Computed values

Formula; Symmetry; System; Theory; Result
BaPtCd3 intermetallic; I4mm; in the unit cell of BaPtIn3; r2SCAN; "mean distance to the nearest neighbour 2.917 Å; mean distance from the Cd site to its first shell of neighbours 2.857 Å"
RhPd3 intermetallic; I4/mmm; in the unit cell of RhCu3; r2SCAN; "mean distance to the nearest neighbour 2.569 Å; mean distance from the Pd site to its 12 nearest neighbours 2.581 Å"
Ru5Al2 intermetallic; R-3m; in the unit cell of Fe5Al2; PBEsol; "mean distance to the nearest neighbour 2.431 Å; mean distance from the Ru site to its first shell of neighbours 2.588 Å"
TiZr2N (titanium zirconium nitride); Immm; in the unit cell of HfZr2N; r2SCAN; "mean distance to the nearest neighbour 2.222 Å; mean distance from the Ti site to its 2 nearest neighbours 2.193 Å"